Computed values

formula & case & theory & remark & binding energy of the solute–V_Ta pair at neighbouring sites (positive = bound) [eV] \\
\hline
P_Ta substitutional defect in amorphous Ni₅₀Ta₅₀ & averaged over sites & r2SCAN & not checked against measurements; a learned potential made the glass; only 1 site gave a value; sites were chosen for an easy hop of the host's atom & 0.01 \\
Al_Ta substitutional defect in amorphous Ta₄N & averaged over sites & PBEsol on r²SCAN geometries & not checked against measurements; a learned potential made the glass; sites were chosen for an easy hop of the host's atom & 0.03 \\